PBEsol (partly with r2SCAN force constants) + T-matrix and Boltzmann transport run on 4H-silicon carbide, Co substitutional on C, 4H polytype, Co displaced from the quasi-cubic C site into a vacancy-interstitial-like configuration, q = +1, defect density 1e20 cm^-3, without phonon-carrier scattering (remark: the same calculation in r2SCAN missed its lab check on dopants that give free carriers; the defect's scattering is probably a little low; from a small supercell, whose images affect the defect strongly; rough, as a distortion around the defect is nearly unstable) finished: 300 K lattice thermal conductivity k⊥c = 119 W m⁻¹ K⁻¹, κL ∥ c at 300 K = 118 W m⁻¹ K⁻¹